Calculated properties

Ruddlesden–Popper Sr3Ti2O7 [I4/mmm], substitutional Cd on the Ti site, 1 in 8; r²SCAN (remark: doubtful: the moment doesn't fit the electron count, so bands are partly filled on this k-mesh); total spin moment per cell: 1.057 μB; largest local magnetic moment (spin contribution): 0.369 μB